According to HISS, silicon dangling bond with two Si neighbors and one O neighbor, near the interface between Si(001) and HfO2 (0.6 Å into the Si from interface 2, the lower (001) face of Si against HfO2, total charge -1, reaction: Si-H + H in a bond of the channel → bare Si + H2) (remark: one path at one site in one model; the bonds that change differ from those named; an end point may not be fully relaxed; the path dips below its end; the same calculation in HSE06 missed its lab check) has an energy of the final state relative to the neutral dangling bond alone, H2 in the gas and an electron at the conduction edge of Si of 0.19 eV.